First-principles data

Compound & System & Functional & Remark & Result \\
\hline
amorphous Ga-Zn oxide (Ga:Zn = 1:2) & Ga atom (bonded to 4 O; 3.57 Å from the defect) at interstitial H (charge -1; as H on metal; nearest metals Zn at 1.6 Å, Zn at 1.7 Å, Zn at 2.9 Å, Ga at 3.0 Å and Zn at 3.2 Å) & DFT (r2SCAN) & not checked against measurements; a learned potential made the glass; usually not the lowest form at this charge; without the cell's charged background, about 0.2 eV higher per unit of positive charge; with the core hole its sign may differ & initial-state Ga 1s binding-energy shift (relative to its element's mean in the defect-free film) -0.06 eV; initial-state Ga 1s binding-energy shift (relative to the same atom without the defect) 0.06 eV \\
interstitial O in amorphous In-Ga-Zn oxide (In:Ga:Zn = 2:1:2) & at a site where it rests at charge 0 as a peroxide ion, with O bonded to Ga at 1.93 Å, In at 2.32 Å, In at 2.50 Å, and O bonded to Ga at 1.99 Å, Zn at 2.05 Å & hybrid DFT (HSE06) & a learned potential made the glass; not checked against measurements, and a related check on crystals missed; the RPA puts such levels lower in energy; one site in one model; includes a lasting rearrangement of the glass & transition level below conduction band (0/-2) 0.68 eV \\
α-alumina & Vac_O-N_O complex, q = 0, S = 1/2, approximately C1 symmetry & r2SCAN on HSE06 geometries & - & net spin on all the Al atoms 0.66 electrons; net spin on all the N atoms 0.07 electrons; net spin on all the O atoms 0.27 electrons \\
gas-phase reaction Ru(cyclo[CHCHCHCHN])(EtCp) + SiH(NH2)3 → RuH(cyclo[CHCHCHCHN]) + Si(NH2)3(cyclo[C(CH2CH3)CHCHCHCH]) & second reactant: a molecular model of a hydride on nitride; surface modeled: silicon nitride & PBE0-D3(BJ)//ωB97X-D3(BJ) & not checked against measurements; the saddle lies below the separated products; another of the model's groups binds in the highest saddle, which may lie too low & activation enthalpy at 298 K (from separated reactants, singlet path) 195.5 kJ/mol \\
HF adsorbed on bare In0.5Ga0.5As(110) & coverage 0.69 per nm², intact & rev-vdW-DF2//r2SCAN+rVV10 & the same calculation in r2SCAN+rVV10 missed its lab check; the alloy is an ordered stand-in & adsorption energy (negative if bound) -0.51 eV \\
dissociative electron capture by Ir(C2H4) in the gas phase to form Ir⁻ and C2H4 & - & r2SCAN-D4//ωB97X-D3(BJ) & not checked against measurements & thermochemical threshold energy at 0 K 0.62 eV \\
the gas-phase dissociation In(vinyl)⁻ → In + C2H3⁻ & - & ωB97M-V//ωB97X-D3(BJ) & not checked against measurements & dissociation energy at 0 K 2.09 eV \\
formation of RhH(CH2CHCH2)I(CO)2 from Rh(CH2CHCH2)(CO)2 and HI by gas-phase oxidative addition & - & ωB97X-D3(BJ) & the path may end in a higher isomer of the product & Hirshfeld charge on the Rh in the product 0.30 e \\
amorphous SiO2 bearing 4.1 OH groups per square nanometer & surface O atom (bonded to H and Si, and to Hf of the adsorbate; 0.3 Å below the adsorbate-free surface's top heavy atom) beside the adsorbed product of the step (O)2HfCl2* + H2O → (O)2HfCl(OH)* + HCl (earlier: HfCl4 binds at O-H and loses Cl as HCl, then the grafted group loses Cl as HCl to another O-H), 0.69 nm⁻² coverage & r2SCAN on r2SCAN+rVV10 geometries & one small patch, and a learned potential made the glass; the surface is metastable, as it has a lower form; the product may have lower forms & Bader charge of O (ground state) -1.51 e; Bader charge of O (with the core hole, counting its charge) -0.90 e \\
H at the coincidence boundary between Mo (110) and 3C-SiC (111) terminated by Si & solute coverage 1 atom per 0.84 nm², 6:5 coincidence cell, 19.5° rotation, SiC strained 2.3% and 0.2% & RPBE & the same calculation in r2SCAN missed its lab check; an idealized interface, with no sites tried inside the SiC; includes a transfer of charge that parted faces wouldn't have & Rice-Wang change in the work of separation per solute atom (negative if embrittling) (solute on the SiC fracture surface) -1.43 eV \\
Rh monomer on a pseudomorphic Cu monolayer supported on Rh(111) & - & transition-state theory on RPBE with PBEsol's prefactor & not checked against measurements; the added element's arrangement is assumed & rate per path of hopping in the easiest direction (25 °C) 8.9e+10 s⁻¹ \\
t-zirconia & Ag_Zr & r2SCAN with HSE06 band edges & such peaks were too low in GaN & emission peak if radiative (electron capture at charge -2) 1.93 eV \\
interstitial sodium impurity in amorphous hydrogenated silicon-rich nitride (SiN:H, 13% H) & averaged over the lowest-energy site in each cell & r2SCAN+rVV10 on r2SCAN geometries & not checked against measurements; the glass is a bond-switching model; charge or spin leaves the guest in some cells & transition level above valence band (+1/0) 1.85 eV \\
CH3CHCH2_ads → CH3CCH2_ads + H_ads on aluminum-terminated theta-phase CuAl2(001) & - & harmonic transition-state theory on RPBE//rev-vdW-DF2 & - & log10 of the forward rate constant in s⁻¹ (200 °C) 0.4; log10 of the forward rate constant in s⁻¹ (300 °C) 2.6; log10 of the forward rate constant in s⁻¹ (400 °C) 4.2; log10 of the backward rate constant in s⁻¹ (300 °C, per site at unit coverages) 3.5; log10 of the reaction probability per collision from the gas (300 °C) -11.3 \\
H⁻ production by DEA to gas-phase CH2SH with H2CS as the neutral fragment & parent molecule: sulfanylmethyl radical & B2GP-PLYP-D3(BJ)//ωB97X-D3(BJ) & not checked against measurements & thermochemical threshold energy at 0 K 1.31 eV \\
two-atom system of uncharged B and Lu in free space & lowest unrestricted SCF solution located & scalar-relativistic r2SCAN & - & expectation value of S² (0.45 Å apart) 0.00; expectation value of S² (0.5 Å apart) 0.00; expectation value of S² (0.6 Å apart) 0.00; expectation value of S² (0.7 Å apart) 0.00; expectation value of S² (0.8 Å apart) 0.00; expectation value of S² (0.9 Å apart) 0.00 \\
perovskite SrHfO3:N,F (1 N_O + 1 F_O per 8 f.u.) & lowest-energy config. found, stress = 0, SG P1, pseudocubic a ≤ b ≤ c & DFT (LDA) & the same calculation in PBEsol on the r2SCAN+rVV10 structure missed its lab check & optical permittivity along a 4.44; optical permittivity along b 4.48; optical permittivity along c 4.52 \\
m-HfO2(-111) fluorinated to 18.3 F per nm² & ligand transfer F* + AlCl(CH3)2 → CH3* + AlFCl(CH3), which hands CH3 to a top Hf atom (originally bonded to 5 F and 3 O), simulation cell with a 1.31 nm² cross-section parallel to the surface & transition-state theory on HSE06-D3(BJ)//r2SCAN+rVV10 & r2SCAN+rVV10 missed its lab check on barriers; a higher saddle may lie on the way; other bonds change too; the barrier may be largely the molecule's release from another site; the products lie above the transition state; the starting site has a lower form; the surface is metastable, as it has a lower form & log10 of the rate of crossing the barrier in s⁻¹ (from the gas at 1 Torr, per free site, 350 °C) 2.5; log10 of the rate constant of crossing the barrier in s⁻¹ (from the adsorbed state, 150 °C) -0.8; log10 of the rate constant of crossing the barrier in s⁻¹ (from the adsorbed state, 250 °C) 1.7; log10 of the rate constant of crossing the barrier in s⁻¹ (from the adsorbed state, 350 °C) 3.4 \\
the reaction Hacac* → acac* + H* on Al/Ir-terminated IrAl(110) & Hacac: acetylacetone (enol), acac: acetylacetonate & harmonic transition-state theory on r2SCAN+rVV10//rev-vdW-DF2 & the same calculation in rev-vdW-DF2 missed its lab check on barriers & log10 of the forward rate constant in s⁻¹ (200 °C) 12.1; log10 of the forward rate constant in s⁻¹ (300 °C) 12.2; log10 of the forward rate constant in s⁻¹ (400 °C) 12.3; log10 of the backward rate constant in s⁻¹ (300 °C, per site at unit coverages) 4.9; log10 of the reaction probability per collision from the gas (300 °C) 0.0 \\
Gd,F-codoped t-HfO2 (P42/nmc) with 6.25% Gd on the cation sublattice and 3.12% F on the anion sublattice & fully relaxed, single Hf30Gd2O62F2 SQS & r2SCAN+rVV10 & not checked against measurements; the tetragonal cell is distorted, and is tetragonal only on average & Hill bulk modulus 196 GPa; Hill shear modulus 66 GPa \\
V_O near the SiO2/Si0.75Ge0.25(001) interface, Si0.75Ge0.25 strained to Si & 0.3 Å into the Si0.75Ge0.25 from interface 1, at a site bonded to 2 Si, Fermi level at the VBM of Si0.75Ge0.25, against O2 molecules & HISS & one site in one model; not checked against measurements & formation energy (charge 0) 5.40 eV \\
silicon-I & substitutional vanadium, charge -1, spin 1, about Td symmetry, nucleus: Si with 4 Si at 2.34 to 2.36 Å, 3.88 Å from the atom with the most spin, mean of 12 alike & DD-PBE0 on HSE06 geometries & - & net spin on the atom (in its Voronoi cell) 0.004 electrons \\
the reaction AlCl2I* → AlCl2* + I* on Al-terminated Al3Ti(110) & - & harmonic transition-state theory on optB88-vdW//rev-vdW-DF2 & the same calculation in rev-vdW-DF2 missed its lab check on barriers & log10 of the forward rate constant in s⁻¹ (200 °C) 11.6; log10 of the forward rate constant in s⁻¹ (300 °C) 11.8; log10 of the forward rate constant in s⁻¹ (400 °C) 11.9; log10 of the backward rate constant in s⁻¹ (300 °C, per site at unit coverages) 11.8; log10 of the reaction probability per collision from the gas (300 °C) 0.0 \\
gas-phase reaction MoF6 + Si(NH2)(OSiH3)3 → Mo(NHSi(OSiH3)3)F5 + HF & second reactant: a molecular model of an amino group on oxide; surface modeled: silicon oxynitride & ωB97X-D3(BJ) & - & activation entropy at 298 K and 1 bar (from separated reactants, singlet path) -207.6 J/(mol K); zero-point contribution to the activation enthalpy (from separated reactants, singlet path) 2.7 kJ/mol \\